{"formula": "In on Si's site near the interface of amorphous SiO2 on amorphous InGaZnO4", "case": "0.3 Å into the amorphous SiO2 from interface 2, at a site bonded to 4 O", "xc": "TASK", "remark": "one site in one model; one charge is only metastable; the same calculation in HSE06 missed its lab check", "Et − Ev (0/-1), a-InGaZnO4 [eV]": -0.13}